formula  system  functional  remark  C_Q(¹⁷O) [MHz]
low-density non-crystalline InGaZnO₄ (mass density 5.53 g/cm³)  O atom (bonded to 1 Ga and 3 Zn; 3.64 Å from the defect) at an O vacancy holding one H (charge +1; as H on metal; the missing O was bonded to 1 Ga and 2 Zn; nearest metals Zn at 2.1 Å, Ga at 2.2 Å, Zn at 2.5 Å, Zn at 3.3 Å and Ga at 3.8 Å)  HSE06 on r2SCAN geometries  such values missed their lab check; a learned potential made the glass; includes a lasting rearrangement of the glass  2.16